Relaxed structures from a DFT study of the In vacancy at the P core of the 30° Shockley partial in InP (F-43m)

They can include metastable forms and reference structures, such as a clean host or a free molecule. Learned potentials proposed many of the starting structures, and made any amorphous part.

The defect in the dipole's cell (In287P288, charge +1), relaxed in r2SCAN:
575
Lattice="22.3452 -20.4671 0.9988 21.172 20.4671 -0.9253 0 0 16.707" pbc="T T T"
P 13.005 9.758 -0.414
In 15.431 10.606 -0.283
In 29.924 10.739 -0.308
P 15.463 13.176 -0.26
P 17.896 6.394 -0.238
P 25.158 6.389 -0.19
In 20.314 7.231 -0.195
In 27.556 7.267 -0.247
P 20.286 9.785 -0.21
P 27.535 9.819 -0.241
In 22.702 10.634 -0.197
P 22.707 13.189 -0.159
In 17.889 14.026 -0.177
In 25.119 14.049 -0.172
In 25.219 3.835 -0.133
P 17.963 16.591 -0.083
P 25.208 16.601 -0.099
In 20.396 17.452 -0.058
In 22.959 0.418 0.023
In 13.643 -2.964 0.171
In 28.007 -2.998 0.233
P 32.97 -3.765 0.367
P 11.186 -3.548 0.415
In 32.947 -6.362 0.479
P 8.699 -7.182 0.692
In 11.05 -6.204 0.669
In 35.419 -3.024 0.804
In 6.506 -3.107 0.914
P 6.546 -0.498 0.933
In 4.162 0.416 1.008
P 10.173 -1.61 1.095
P 42.949 -0.452 1.105
P 35.72 -0.456 1.178
In 40.564 0.427 1.166
P 4.423 2.97 1.246
In 6.868 3.807 1.285
P 6.927 6.364 1.415
In 35.99 3.955 1.466
P 35.974 6.487 1.537
In 33.558 0.686 1.579
In 9.371 7.162 1.596
P 11.803 2.677 1.681
P 33.571 3.167 1.693
P 14.205 6.279 1.746
In 31.147 7.327 1.719
In 11.795 10.634 1.654
In 14.216 3.687 1.815
P 28.767 6.417 1.839
In 16.628 7.171 1.84
P 16.634 9.742 1.814
P 31.133 9.866 1.75
P 19.186 2.97 1.938
In 28.8 3.869 1.877
P 21.525 6.374 1.899
In 23.933 7.23 1.895
P 23.906 9.781 1.887
In 19.056 10.604 1.876
In 26.313 10.65 1.854
P 19.081 13.168 1.913
P 26.302 13.193 1.903
In 21.501 14.027 1.936
In 12.082 0.045 1.984
P 26.428 2.972 1.962
In 21.594 3.82 1.963
P 21.57 16.587 2.024
In 23.999 17.434 1.999
P 24.202 -0.443 2.111
P 31.397 -0.434 2.09
In 19.353 0.419 2.117
In 26.594 0.422 2.093
In 21.953 -16.624 2.242
P 21.943 -3.839 2.242
P 16.959 -0.429 2.151
P 19.536 -17.482 2.283
P 22.01 -14.066 2.326
In 24.429 -13.219 2.333
P 19.587 -7.232 2.336
In 21.998 -6.393 2.322
In 17.075 -2.986 2.266
In 24.351 -2.997 2.261
In 17.219 -13.165 2.38
P 24.45 -10.658 2.36
P 17.206 -10.621 2.412
In 19.617 -9.783 2.36
In 26.872 -9.819 2.407
P 26.867 -7.254 2.375
In 14.738 -6.35 2.418
P 14.673 -3.806 2.359
P 29.259 -3.839 2.356
In 31.685 -2.998 2.417
In 29.289 -6.413 2.453
P 31.728 -10.722 2.551
In 12.349 -9.705 2.556
P 12.325 -7.15 2.642
P 34.16 -7.247 2.596
In 36.594 -6.429 2.817
In 7.492 -6.279 2.803
P 36.647 -3.853 2.903
P 7.867 -3.797 2.877
In 39.097 -3.019 3.002
P 2.99 -0.461 3.098
In 0.604 0.42 3.148
In 7.404 0.496 3.076
P 39.296 -0.452 3.221
In 36.943 0.485 3.293
P 8.114 2.912 3.394
P 37.104 3.026 3.547
In 34.773 7.315 3.645
In 10.628 3.636 3.72
P 10.579 6.235 3.702
In 32.325 3.964 3.801
P 32.361 6.489 3.795
In 12.992 7.161 3.812
P 12.999 9.745 3.76
In 29.916 10.697 3.849
P 15.501 2.927 3.939
P 17.872 6.347 3.937
In 27.543 7.254 3.929
P 27.522 9.798 3.93
In 15.421 10.607 3.89
P 15.448 13.18 3.916
P 29.994 3.008 3.98
In 17.927 3.787 4.004
In 25.208 3.829 4.041
P 25.148 6.379 3.982
In 20.291 7.202 3.979
P 20.273 9.76 3.965
In 22.687 10.615 3.977
P 22.688 13.17 4.021
In 17.876 14.025 3.998
In 25.097 14.031 3.994
P 22.816 2.964 4.058
P 17.938 16.591 4.092
P 25.153 16.585 4.085
In 20.369 17.45 4.116
P 27.794 -0.456 4.207
P 20.593 -0.446 4.187
In 15.591 0.375 4.175
In 22.98 0.414 4.182
In 30.146 0.473 4.153
P 23.134 -17.488 4.329
In 25.56 -16.633 4.336
P 18.319 -3.844 4.338
In 20.717 -2.998 4.32
P 13.164 -0.509 4.274
In 18.356 -16.603 4.38
P 25.628 -14.074 4.425
In 20.808 -13.201 4.417
P 20.817 -10.646 4.447
In 23.233 -9.804 4.444
P 23.216 -7.246 4.418
In 18.368 -6.395 4.425
P 25.583 -3.85 4.367
P 10.86 -3.694 4.434
In 13.301 -3.081 4.445
In 27.999 -3.011 4.419
P 18.392 -14.049 4.46
In 28.054 -13.234 4.491
P 28.088 -10.669 4.508
In 15.993 -9.777 4.506
P 15.963 -7.234 4.486
In 25.634 -6.411 4.451
P 13.582 -10.614 4.596
In 30.518 -9.835 4.618
P 30.527 -7.254 4.563
P 32.974 -3.777 4.566
In 32.947 -6.375 4.662
In 11.079 -6.202 4.723
P 8.732 -7.245 4.815
In 6.438 -3.156 4.84
In 35.421 -3.012 4.994
P 6.582 -0.547 5.182
In 4.189 0.403 5.206
P 42.866 -0.451 5.272
In 40.482 0.431 5.338
P 35.699 -0.44 5.363
P 4.426 2.962 5.421
In 6.867 3.803 5.491
P 6.926 6.363 5.581
In 35.981 3.944 5.67
P 35.968 6.477 5.728
In 9.37 7.157 5.764
In 11.794 10.633 5.829
In 33.538 0.681 5.877
P 11.841 2.85 5.91
P 33.558 3.165 5.888
P 14.224 6.332 5.928
In 31.135 7.303 5.899
P 31.126 9.834 5.913
In 14.27 3.762 6.008
P 28.753 6.403 6.012
In 16.649 7.194 6.013
P 16.641 9.759 5.986
In 19.062 10.61 6.05
In 26.303 10.626 6.025
P 19.182 2.959 6.104
P 26.408 2.962 6.135
In 21.59 3.809 6.135
In 28.779 3.86 6.073
P 21.52 6.363 6.072
In 23.928 7.216 6.071
P 23.897 9.768 6.062
P 19.078 13.172 6.085
P 26.294 13.172 6.07
In 21.494 14.028 6.111
P 16.951 -0.454 6.218
In 19.344 0.408 6.236
P 21.548 16.588 6.196
In 23.964 17.449 6.172
P 24.168 -0.456 6.287
P 31.369 -0.45 6.273
In 26.55 0.413 6.272
In 21.93 -16.619 6.419
P 21.935 -3.848 6.42
In 17.08 -3.005 6.406
In 24.342 -3.007 6.438
P 19.51 -17.481 6.464
P 21.996 -14.063 6.503
In 24.416 -13.213 6.511
P 24.443 -10.655 6.537
In 19.611 -9.791 6.54
P 19.583 -7.24 6.515
In 21.994 -6.402 6.501
P 14.699 -3.876 6.459
P 29.25 -3.845 6.539
In 12.068 0.338 6.474
In 17.212 -13.171 6.563
P 17.198 -10.626 6.59
In 26.867 -9.82 6.588
P 26.861 -7.256 6.553
In 14.741 -6.416 6.585
In 29.284 -6.418 6.635
In 31.678 -3.01 6.616
P 31.729 -10.725 6.721
In 12.365 -9.803 6.696
P 12.345 -7.272 6.688
P 34.159 -7.25 6.778
In 9.982 -3.169 6.754
In 7.53 -6.442 6.915
In 36.588 -6.415 6.998
P 7.54 -3.904 7.002
P 36.633 -3.839 7.098
In 39.083 -3.009 7.185
P 2.935 -0.452 7.249
In 0.559 0.429 7.288
In 7.676 0.429 7.293
P 39.268 -0.445 7.416
In 36.898 0.476 7.544
P 8.089 2.951 7.589
P 9.919 -0.685 7.693
P 37.085 3.027 7.753
In 34.764 7.303 7.846
In 10.568 3.718 7.925
P 10.577 6.299 7.891
P 13.004 9.769 7.94
In 32.32 3.96 8.011
P 32.348 6.488 7.973
In 12.998 7.191 7.995
In 29.909 10.644 8.018
P 15.559 2.956 8.116
P 17.894 6.374 8.113
In 27.54 7.231 8.113
P 20.281 9.772 8.141
P 27.512 9.777 8.106
In 15.43 10.617 8.065
P 15.456 13.187 8.087
P 22.811 2.958 8.236
P 29.983 2.999 8.152
In 17.968 3.82 8.18
In 25.208 3.816 8.228
P 25.142 6.367 8.161
In 20.311 7.217 8.156
In 22.694 10.621 8.153
P 22.693 13.176 8.193
In 17.883 14.031 8.174
In 25.103 14.025 8.162
P 25.124 16.579 8.249
In 15.853 0.416 8.332
In 30.104 0.459 8.322
P 17.947 16.594 8.262
In 20.374 17.459 8.297
P 13.519 -0.511 8.401
P 27.749 -0.462 8.365
P 20.548 -0.442 8.355
In 22.948 0.406 8.362
P 23.123 -17.483 8.497
In 25.551 -16.624 8.504
P 25.574 -3.858 8.542
P 18.306 -3.842 8.505
In 20.707 -2.994 8.492
In 18.332 -16.605 8.568
P 18.383 -14.051 8.645
P 25.626 -14.068 8.595
In 20.799 -13.205 8.601
P 20.811 -10.65 8.628
In 23.228 -9.809 8.625
P 23.21 -7.253 8.597
In 18.365 -6.395 8.602
In 25.627 -6.416 8.63
In 13.546 -3.069 8.573
In 27.986 -3.009 8.6
In 28.058 -13.24 8.667
P 28.089 -10.674 8.684
In 15.987 -9.792 8.692
P 30.528 -7.257 8.741
P 15.963 -7.246 8.671
P 13.574 -10.623 8.791
In 30.519 -9.838 8.792
In 11.18 -6.571 8.835
In 32.946 -6.364 8.842
P 11.22 -4.065 8.761
P 32.98 -3.773 8.751
P 8.738 -7.29 8.986
In 6.351 -3.034 9.08
In 35.42 -2.936 9.188
P 6.381 -0.468 9.274
In 4.056 0.457 9.371
P 42.912 -0.446 9.459
In 40.527 0.428 9.501
P 35.592 -0.385 9.574
P 4.406 2.994 9.598
In 6.863 3.815 9.668
P 6.922 6.373 9.771
P 9.975 -0.649 9.939
In 35.919 3.93 9.876
P 35.956 6.476 9.932
P 11.901 2.904 10.043
In 9.363 7.183 9.956
In 11.795 10.648 10.01
P 33.519 3.142 10.057
P 14.248 6.368 10.101
In 31.134 7.31 10.077
P 31.13 9.843 10.098
In 14.311 3.808 10.171
P 28.759 6.39 10.195
In 16.671 7.217 10.19
P 16.653 9.778 10.162
P 23.905 9.777 10.239
In 19.074 10.624 10.227
In 26.312 10.631 10.202
P 26.307 13.182 10.239
P 19.195 2.969 10.29
P 26.426 2.963 10.321
In 21.603 3.818 10.318
In 28.812 3.838 10.273
P 21.529 6.372 10.253
In 23.938 7.223 10.252
P 19.089 13.185 10.263
In 21.507 14.037 10.289
P 31.268 -0.461 10.385
In 12.258 0.382 10.404
P 21.561 16.596 10.376
In 23.976 17.46 10.357
P 24.176 -0.453 10.459
P 16.979 -0.439 10.473
In 19.371 0.419 10.453
In 26.563 0.411 10.453
P 19.514 -17.483 10.636
In 21.929 -16.62 10.596
P 21.936 -3.847 10.588
In 17.123 -2.992 10.598
In 24.343 -3.005 10.613
P 21.999 -14.064 10.68
In 17.199 -13.178 10.749
In 24.419 -13.219 10.69
P 24.442 -10.66 10.716
In 19.606 -9.792 10.72
P 26.855 -7.264 10.73
P 19.578 -7.24 10.695
In 21.991 -6.402 10.679
P 14.74 -3.865 10.679
P 29.232 -3.86 10.714
In 9.947 -3.123 10.712
In 33.504 0.675 10.685
P 17.193 -10.631 10.777
In 26.865 -9.825 10.764
In 14.764 -6.414 10.773
In 29.277 -6.424 10.81
In 31.643 -2.974 10.765
P 31.728 -10.706 10.905
In 12.382 -9.823 10.919
P 12.376 -7.29 10.95
P 34.163 -7.238 10.955
In 7.54 -6.435 11.078
P 7.554 -3.886 11.136
In 36.595 -6.413 11.167
In 7.834 0.399 11.183
P 36.658 -3.845 11.253
In 39.107 -3.014 11.362
P 2.963 -0.447 11.473
In 0.581 0.43 11.508
P 39.354 -0.46 11.58
In 36.973 0.391 11.655
P 8.149 2.909 11.728
P 37.094 2.972 11.909
In 34.76 7.346 12.043
In 10.614 3.705 12.08
P 10.59 6.292 12.062
P 13.009 9.773 12.116
In 32.378 4.017 12.179
P 32.344 6.541 12.168
In 13.005 7.196 12.171
In 15.434 10.623 12.241
In 29.92 10.676 12.198
P 15.547 2.965 12.293
P 30.045 2.976 12.34
P 17.896 6.374 12.291
P 25.156 6.38 12.34
In 20.313 7.223 12.335
In 27.555 7.249 12.287
P 20.289 9.781 12.318
P 27.524 9.798 12.285
In 22.704 10.634 12.331
P 15.459 13.19 12.262
In 25.13 14.047 12.342
P 22.826 2.969 12.418
In 17.967 3.816 12.362
In 25.222 3.827 12.403
P 22.715 13.192 12.368
In 17.886 14.032 12.355
P 17.956 16.593 12.45
P 25.186 16.608 12.415
P 20.607 -0.44 12.536
In 15.717 0.418 12.525
In 22.994 0.418 12.544
In 30.129 0.401 12.514
In 20.386 17.454 12.483
P 13.301 -0.454 12.593
P 27.75 -0.458 12.57
P 23.127 -17.48 12.676
In 18.32 -16.617 12.738
In 25.552 -16.622 12.69
P 25.568 -3.856 12.723
P 18.343 -3.841 12.686
In 13.522 -2.999 12.738
In 20.739 -2.992 12.673
P 18.388 -14.06 12.82
P 25.629 -14.065 12.781
In 20.801 -13.207 12.777
P 20.812 -10.65 12.805
In 23.229 -9.808 12.802
P 23.21 -7.25 12.775
In 18.372 -6.392 12.788
In 25.627 -6.414 12.807
P 11.126 -3.847 12.837
In 27.981 -3.007 12.774
In 28.058 -13.228 12.851
P 28.092 -10.663 12.863
In 15.991 -9.782 12.876
P 15.965 -7.238 12.867
P 30.534 -7.245 12.916
P 32.989 -3.744 12.903
P 13.569 -10.574 13.034
In 30.522 -9.824 12.976
In 11.136 -6.404 13.008
In 32.95 -6.338 13.012
P 8.735 -7.249 13.164
In 6.43 -3.005 13.277
In 35.456 -2.986 13.35
P 6.743 -0.443 13.392
In 4.306 0.415 13.501
In 33.598 0.669 13.497
P 42.906 -0.452 13.652
In 40.525 0.427 13.699
P 35.838 -0.474 13.787
P 4.446 2.972 13.759
In 6.892 3.787 13.807
P 6.937 6.354 13.931
In 35.958 3.936 14.009
P 35.979 6.478 14.094
In 9.373 7.169 14.128
P 11.868 2.875 14.24
P 33.578 3.118 14.229
In 11.796 10.643 14.186
P 14.239 6.355 14.279
In 31.141 7.356 14.269
P 16.652 9.776 14.339
P 31.126 9.898 14.296
In 14.289 3.789 14.352
In 28.822 3.857 14.4
P 21.533 6.38 14.431
P 28.771 6.414 14.372
In 16.662 7.213 14.364
In 23.941 7.23 14.427
P 23.908 9.782 14.418
In 19.074 10.624 14.404
In 26.314 10.639 14.383
P 19.097 13.186 14.439
P 26.302 13.186 14.426
P 19.2 2.979 14.469
P 26.437 2.975 14.498
In 21.607 3.827 14.494
In 21.517 14.041 14.464
In 24.027 17.458 14.539
P 17.012 -0.429 14.587
P 31.499 -0.378 14.596
In 19.396 0.43 14.597
In 26.569 0.423 14.647
P 21.596 16.601 14.552
P 24.182 -0.443 14.661
P 19.521 -17.483 14.809
In 21.936 -16.62 14.774
P 14.763 -3.852 14.796
P 21.937 -3.838 14.785
In 17.144 -2.977 14.761
In 24.346 -2.997 14.798
In 12.2 0.368 14.758
P 22.005 -14.063 14.857
In 17.216 -13.167 14.919
In 24.423 -13.211 14.869
P 24.449 -10.653 14.892
In 19.614 -9.785 14.898
In 26.872 -9.813 14.942
P 19.587 -7.232 14.879
P 26.869 -7.249 14.906
In 21.998 -6.393 14.859
P 29.265 -3.831 14.881
In 9.927 -3.162 14.936
In 31.677 -2.922 14.921
P 17.203 -10.62 14.957
In 14.735 -6.391 14.95
In 29.291 -6.401 14.982
P 31.731 -10.716 15.081
In 12.339 -9.656 15.121
P 34.162 -7.24 15.125
P 12.279 -7.073 15.195
In 7.532 -6.429 15.276
In 36.599 -6.435 15.351
P 7.541 -3.892 15.361
P 36.663 -3.869 15.441
In 39.105 -3.014 15.543
P 3.043 -0.442 15.573
In 7.802 0.413 15.612
P 10.066 -0.737 15.748
In 0.638 0.421 15.65
P 39.353 -0.459 15.79
In 36.999 0.469 15.846
P 8.107 2.945 15.921
P 37.12 3.017 16.077
P 10.583 6.272 16.243
In 34.762 7.355 16.179
In 10.582 3.68 16.281
In 32.36 3.966 16.289
P 32.363 6.501 16.329
In 12.996 7.177 16.352
P 15.567 2.99 16.469
P 30.021 3.015 16.509
In 17.975 3.846 16.54
In 30.196 0.47 16.623
P 22.822 2.971 16.595
P 13.61 -0.431 16.723
P 20.559 -0.429 16.731
P 27.827 -0.443 16.734
In 15.928 0.471 16.697
P 23.146 -17.486 16.848
In 18.358 -16.604 16.914
In 25.574 -16.637 16.852
P 25.637 -14.077 16.949
P 18.303 -3.823 16.885
P 25.591 -3.843 16.898
In 20.708 -2.982 16.859
P 18.402 -14.05 16.993
In 20.813 -13.2 16.953
In 28.067 -13.246 17.013
P 28.093 -10.676 17.036
P 20.824 -10.645 16.98
In 15.988 -9.761 17.048
In 23.238 -9.801 16.978
P 15.954 -7.214 17.036
P 23.222 -7.243 16.951
In 18.364 -6.377 16.959
In 25.639 -6.404 16.981
In 30.521 -9.835 17.149
P 30.529 -7.252 17.091
P 13.566 -10.561 17.162
